Computed values

amorphous InGaZnO₄, In atom (bonded to 6 O; 3.52 Å from the defect) at an O vacancy holding two H (charge 0; as two H on metals; the missing O was bonded to 2 Ga and 1 Zn; nearest metals Ga at 1.9 Å, Zn at 2.1 Å, Ga at 2.5 Å, Ga at 3.1 Å and Zn at 3.4 Å); HSE06 on r²SCAN geometries (remark: such values missed their lab check, which had only other elements; a learned potential made the glass); C_Q(¹¹⁵In) 227 MHz
amorphous InGaO_x (In/Ga = 3/1), In atom (bonded to 6 O and 1 H; to 6 O without the defect; 1.91 Å from the defect) at interstitial H (charge -1; as H on metal; nearest metals In at 1.8 Å, In at 1.9 Å, Ga at 2.8 Å, Ga at 3.0 Å and Ga at 3.7 Å); r²SCAN (remark: such values missed their lab check, which had only other elements; a learned potential made the glass; usually not the lowest form at this charge); C_Q(¹¹⁵In) 137 MHz; electric-field-gradient (EFG) asymmetry η 0.46
amorphous InZnO_x (In/Zn = 1/5), In atom (bonded to 5 O; 3.12 Å from the defect) at interstitial H (charge +1; as a hydroxyl; nearest metals Zn at 2.4 Å, Zn at 2.5 Å, Zn at 2.6 Å, Zn at 2.6 Å and Zn at 2.7 Å); LAK on r²SCAN geometries (remark: such values missed their lab check, which had only other elements; a learned potential made the glass; includes a lasting rearrangement of the glass); C_Q(¹¹⁵In) -109 MHz
amorphous In-Zn oxide (In:Zn = 5:1), In atom (bonded to 5 O at 1.99 to 2.23 Å), defect-free, quenched sample 2; HSE06 on r²SCAN geometries (remark: such values missed their lab check, which had only other elements; a learned potential made the glass); C_Q(¹¹⁵In) -147 MHz
amorphous indium gallium zinc oxide with an atomic ratio of In:Ga:Zn = 2:2:1, In atom (bonded to 5 O; 3.11 Å from the defect) at interstitial H (charge +1; as a hydroxyl; nearest metals Ga at 2.3 Å, Zn at 2.5 Å, Zn at 2.9 Å, In at 3.0 Å and In at 3.1 Å); LAK on r²SCAN geometries (remark: such values missed their lab check, which had only other elements; a learned potential made the glass; the sign means little, as η is near 1); C_Q(¹¹⁵In) -141 MHz
amorphous indium gallium zinc oxide with an atomic ratio of In:Ga:Zn = 2:1:1, In atom (bonded to 5 O at 2.06 to 2.36 Å), defect-free, quenched sample 2; r²SCAN with semicore states (remark: such values missed their lab check, which had only other elements; a learned potential made the glass); C_Q(¹¹⁵In) 263 MHz
amorphous In2O3, In atom (with a share of the trapped electrons; neighbours O at 2.12, 2.15, 2.28, 2.28 and 2.44 Å; nearest metal In at 3.09 Å; 2.09 Å from the defect) at an O vacancy (charge 0; the missing O was bonded to 3 In; nearest metals In at 1.7 Å, In at 2.1 Å, In at 2.3 Å, In at 3.3 Å and In at 4.0 Å); HSE06 on r²SCAN geometries (remark: such values missed their lab check, which had only other elements; a learned potential made the glass; the structure isn't a minimum in HSE06; it may ionize in a larger cell); C_Q(¹¹⁵In) -286 MHz; electric-field-gradient (EFG) asymmetry η 0.83